DFT results

We ran r2SCAN+rVV10 on an orthorhombic RuB2(001)/tetragonal Mo5Ge3(110) stack and found that its work of interfacial separation is 4.26 J m⁻², its shortest film–substrate distance is 2.26 Å and its work function of RuB2 minus that of Mo5Ge3 is -0.86 eV.
We ran r2SCAN+rVV10 on a hexagonal TaSi2(10-10)/hexagonal La(0001) stack and found that its work of interfacial separation is 2.94 J m⁻², its shortest film–substrate distance is 2.79 Å and its work function of TaSi2 minus that of La is 0.45 eV.
We ran r2SCAN+rVV10 on an InSe(0001) (P63/mmc)/cubic YN(100) stack and found that its work of interfacial separation is 0.49 J m⁻², its shortest film–substrate distance is 3.14 Å and its potential step due to the interface dipole is 0.70 eV.
When Pm-3m SrMg(100) on P-4m2 HgCdTe2(001) [zincblende (100)] is calculated with r2SCAN+rVV10 (remark: this method failed a lab check: work of separation), the work of interfacial separation is 1.55 J m⁻².
When a CuAu(101)/TaN-terminated tungsten carbide-type TaN(10−11) stack is calculated with r2SCAN+rVV10, the work of separation (WoS) is 2.45 J m⁻², the metal–substrate work of adhesion Wa (not exceeding 2σ_metal) is 2.45 J m⁻², the Young's contact angle is 42 ° and the interfacial distance is 2.22 Å.
We ran r2SCAN+rVV10 on C2/m NbAs2(10-1) on P6/mmm LaGa2(10-12) and found that its work of interfacial separation is 2.36 J m⁻², its shortest film–substrate distance is 2.54 Å and its work function of NbAs2 minus that of LaGa2 is 2.53 eV.
We ran r2SCAN+rVV10 on an orthorhombic P2O5(100)/tetragonal Ca4Sb2O(001) stack and found that its work of interfacial separation is 0.33 J m⁻², its shortest film–substrate distance is 2.39 Å and its potential step due to the interface dipole is -0.35 eV.
We ran r2SCAN+rVV10 on Bi(0001) on B2O3(01−11) (trigonal boria structure) (remark: this method failed a lab check: a work of adhesion's change between two substrates) and found that its work of separation (WoS) is 0.19 J m⁻², its metal–substrate work of adhesion Wa (not exceeding 2σ_metal) is 0.19 J m⁻² and its Young's contact angle is 113 °.
We ran r2SCAN+rVV10 on a cubic LaSe(100)/hexagonal Ti2AlC(0001) stack and found that its work of interfacial separation is 1.98 J m⁻², its shortest film–substrate distance is 2.65 Å and its work function of LaSe minus that of Ti2AlC is -2.52 eV.
We ran r2SCAN+rVV10 on a Bi(0001)/CaWO4(001) stack (remark: this method failed a lab check: a work of adhesion's change between two substrates) and found that its work of separation (WoS) is 0.29 J m⁻², its metal–substrate work of adhesion Wa (not exceeding 2σ_metal) is 0.29 J m⁻² and its Young's contact angle is 94 °.
We ran r2SCAN+rVV10 on a Pt(001)/IrO2(100) stack and found that its work of separation (WoS) is 2.63 J m⁻², its metal–substrate work of adhesion Wa (not exceeding 2σ_metal) is 2.63 J m⁻², its Young's contact angle is 87 ° and its interfacial distance is 1.38 Å.
When a cubic YB12(110)/cubic Gd2Sn2O7(110) stack is calculated with r2SCAN+rVV10 (remark: this method failed a lab check: work of separation), the work of interfacial separation is 1.88 J m⁻².
We ran r2SCAN+rVV10 on a tetragonal MnPt(001)/cubic Cu(100) stack and found that its work of interfacial separation is 3.51 J m⁻², its shortest film–substrate distance is 2.44 Å and its work function of MnPt minus that of Cu is 0.58 eV.
When an orthorhombic Ni2Si(001)/monoclinic Pt3Si(11-1) stack is calculated with r2SCAN+rVV10, the work of interfacial separation is 3.65 J m⁻², the shortest film–substrate distance is 2.21 Å and the work function of Ni2Si minus that of Pt3Si is -0.63 eV.
When a trigonal CaCd2P2(0001)/monoclinic SrSiO3(10-1) stack is calculated with r2SCAN+rVV10, the work of interfacial separation is 0.51 J m⁻², the shortest film–substrate distance is 2.19 Å and the potential step due to the interface dipole is 0.29 eV.
When a hexagonal TaSi2(0001)/cubic ZrMo2(111) stack is calculated with r2SCAN+rVV10, the work of interfacial separation is 5.10 J m⁻², the shortest film–substrate distance is 2.54 Å and the work function of TaSi2 minus that of ZrMo2 is -0.57 eV.
When a trigonal CaMg2As2(0001)/orthorhombic Y3TaO7(110) stack is calculated with r2SCAN+rVV10, the work of interfacial separation is 1.17 J m⁻², the shortest film–substrate distance is 2.00 Å and the potential step due to the interface dipole is 0.29 eV.
When a tetragonal ZrSiS(001)/tetragonal TiAlN2(001) [rock salt (100)] stack is calculated with r2SCAN+rVV10, the work of interfacial separation is 1.34 J m⁻², the shortest film–substrate distance is 2.51 Å and the work function of ZrSiS minus that of TiAlN2 is 3.12 eV.
When a RuAl(110)/ScN(001) stack is calculated with r2SCAN+rVV10 (remark: this method failed its lab check), the work of separation (WoS) is 1.74 J m⁻², the metal–substrate work of adhesion Wa (not exceeding 2σ_metal) is 1.74 J m⁻² and the Young's contact angle is 111 °.
We ran r2SCAN+rVV10 on P4/mbm Hf3Ge2(110) on P-3m1 ZrS2(0001) (remark: this method failed a lab check: work of separation) and found that its work of interfacial separation is 2.07 J m⁻².
When I4/mmm SrGa4(112) on R3m RbIO3(11-20) is calculated with r2SCAN+rVV10 (remark: this method failed a lab check: work of separation), the work of interfacial separation is 0.54 J m⁻².
We ran r2SCAN+rVV10 on R-3m Bi(01-12) on P2/c ZnWO4(010) (remark: this method failed a lab check: work of separation) and found that its work of interfacial separation is 0.43 J m⁻².
We ran r2SCAN+rVV10 on a hexagonal Ti2AlN(0001)/rhombohedral B6O(10-11) stack (remark: this method failed a lab check: work of separation) and found that its work of interfacial separation is 5.33 J m⁻².
We ran r2SCAN+rVV10 on Pm-3m TbZn(100) on Pm-3m ScPd3(100) and found that its work of interfacial separation is 3.78 J m⁻², its shortest film–substrate distance is 2.50 Å and its work function of TbZn minus that of ScPd3 is -1.68 eV.
We ran r2SCAN+rVV10 on a hexagonal La(0001)/cubic Au(111) stack and found that its work of interfacial separation is 3.07 J m⁻², its shortest film–substrate distance is 2.94 Å and its work function of La minus that of Au is -1.89 eV.
We ran r2SCAN+rVV10 on Ti(0001) on AlF3(01−12) (rhombohedral trifluoride structure) (remark: this method failed a lab check: a work of adhesion's change between two substrates) and found that its work of separation (WoS) is 1.39 J m⁻², its metal–substrate work of adhesion Wa (not exceeding 2σ_metal) is 1.39 J m⁻² and its Young's contact angle is 115 °.
When a cubic ScPdSb(110)/orthorhombic Ag2SiO3(011) stack is calculated with r2SCAN+rVV10, the work of interfacial separation is 2.21 J m⁻², the shortest film–substrate distance is 1.95 Å and the potential step due to the interface dipole is 0.53 eV.
When a cubic Pb(100)/tetragonal CoPt(001) stack is calculated with r2SCAN+rVV10, the work of interfacial separation is 2.50 J m⁻², the shortest film–substrate distance is 2.67 Å and the work function of Pb minus that of CoPt is -1.33 eV.
When a hexagonal TaSi2(10-11)/orthorhombic SrSi6N8(010) stack is calculated with r2SCAN+rVV10 (remark: this method failed a lab check: work of separation), the work of interfacial separation is 2.16 J m⁻².
When a hexagonal TaB2(0001)/hexagonal Nb4AlC3(0001) stack is calculated with r2SCAN+rVV10, the work of interfacial separation is 5.86 J m⁻², the shortest film–substrate distance is 3.04 Å and the work function of TaB2 minus that of Nb4AlC3 is 0.30 eV.
When an orthorhombic Cu2SnTe3(010)/tetragonal NbP(101) stack is calculated with r2SCAN+rVV10, the work of interfacial separation is 1.93 J m⁻², the shortest film–substrate distance is 2.19 Å and the work function of Cu2SnTe3 minus that of NbP is -0.23 eV.
We ran r2SCAN+rVV10 on a hexagonal WC(10-10)/tetragonal HgCdTe2(001) [zincblende (100)] stack (remark: this method failed a lab check: work of separation) and found that its work of interfacial separation is 0.42 J m⁻².